When Ag3Cu3Sn2 (Pm) (+1% biaxial strain in the (100) plane) is calculated with GGA-PBE, the volume is 17.2 Å³ per atom.